Computed values

Calculations on β-Sn2P2O7 with r2SCAN with independent particles and HSE06's gap, at 589 nm yield a birefringence at 589 nm (if below the direct band gap) of 0.056 and a refractive index at 589 nm (for photon energies below the direct gap) of 1.84.